trigonal MgGe2ZrO5 [P3m1], +1.5% biaxial strain in the (0001) plane by DFT (r2SCAN) -> harmonic average of the effective mass of holes over crystal directions 4.016 m_0
tetragonal ordered AlSb0.5As0.5 [P-4m2] by DFT (r2SCAN) -> harmonic average of the effective mass of holes over crystal directions 0.224 m_0, arithmetic mean of the Voigt and Reuss shear moduli 37.86 GPa, polycrystalline Young's modulus (Hill) 94.99 GPa, C11 122.1 GPa, C12 24.43 GPa
GeSiO4 [C2221], +1% uniaxial strain along [001] by GLLB-SC -> harmonic average of the effective mass of holes over crystal directions 2.479 m_0
MgSnF4 [Pmn21] by rev-vdW-DF2 (remark: doubtful) -> harmonic average of the effective mass of holes over crystal directions 2.946 m_0
tetragonal SnPbCs2Cl6 [P4/m], -1% uniaxial strain along [110] by DFT-PBE -> harmonic average of the effective mass of holes over crystal directions 0.221 m_0, strain energy 0.379 meV/atom, applied uniaxial stress (σ > 0 for tension) -0.336 GPa
Pb2ZrSnO6 [Fm-3m] by DFT-PBEsol (remark: doubtful) -> harmonic average of the effective mass of holes over crystal directions 0.770 m_0
orthorhombic InCdScO4 [Imma], +3% uniaxial strain along [100] by DFT-PBE (remark: doubtful) -> harmonic average of the effective mass of holes over crystal directions 2.038 m_0
monoclinic Mo4SSeTe6 [Pm] by rev-vdW-DF2 (remark: doubtful) -> harmonic average of the effective mass of holes over crystal directions 2.123 m_0